compound & symmetry & case & functional & remark & ΔEf [eV atom⁻¹] & experiment \\
\hline
tetragonal Zr₈NiPdGa₂ & #89 & - & AM05 & doubtful: it includes the strain energy of another functional's geometry & -0.4 & - \\
orthorhombic Zn₅HgSiO₈ & #71 & - & WC & doubtful: it includes the strain energy of another functional's geometry & -1.4 & - \\
tetragonal Hf₆RuRh & #139 & - & DFT-r2SCAN & - & -0.4 & - \\
tetragonal Ir₂Pt₂Ni₃Al₇ & #123 & - & r2SCAN+rVV10 & - & -0.8 & - \\
famatinite-type In3GaAs4 & I-42m & - & DFT-r2SCAN & - & -0.4 & - \\
monoclinic InScGe₂O₇ & #12 & - & DFT-PBEsol & - & -2.2 & - \\
AgS2O5 & C2/c & - & rev-vdW-DF2 & - & -1.0 & - \\
rhombohedral V₉Re₄ & #166 & - & PET-OMat-S (machine-learned potential) & - & -0.1 & - \\
Mn4FePtNi4 & P4mm & - & AM05 & doubtful: it includes the strain energy of another functional's geometry & 0.1 & - \\
monoclinic Pd₈Pb₂Bi & #12 & - & rev-vdW-DF2 & doubtful: it includes the strain energy of another functional's geometry & -0.1 & - \\
Fe2NiAl2B2 & Cmmm & - & SevenNet-l3i5 (machine-learned potential) & - & -0.5 & - \\
monoclinic ordered TiCoSi₀.₅Ge₀.₅ & #6 & 58% unlike-species pairs, Pm ordering & BEEF-vdW & doubtful: it includes the strain energy of another functional's geometry & -0.7 & - \\
tetragonal KHBr₂ & #140 & - & DFT-PBEsol & - & -1.2 & - \\
monoclinic Sn₃Hg₃Se₂Te₄ & #8 & - & PET-OMAD-S (machine-learned potential) & - & -0.2 & - \\
tetragonal CBrN & #107 & - & RPA@r2SCAN & - & 0.5 & CBrN (Pmmn): formation enthalpy = 33.58 kcal/mol, or 0.4854 eV/atom (298 K) \\
monoclinic ZrS₂O₈ & #12 & - & DFT-r2SCAN & doubtful: it includes the strain energy of another functional's geometry & -1.9 & ZrS2O8 (Pnma): formation enthalpy = -2217.1 kJ/mol, or -2.089 eV/atom (298 K) \\